PBE0@PBE predicts that the wurtzite AlP(10-10) surface (P6<sub>3</sub>mc, No. 186) (slab thickness = 13.4 Å) has an IP of 6.52 eV. r²SCAN predicts that the neutral O self-interstitial (O<sub>i</sub>) in orthorhombic SnO (Pmn2<sub>1</sub>, No. 31) (Sn-rich chemical potentials, 32 atoms per supercell, biaxial ε<sub>∥</sub> = +2.4% in (010)) (remark: doubtful: it includes the strain energy of another functional's geometry) has a defect formation energy of 1.50 eV.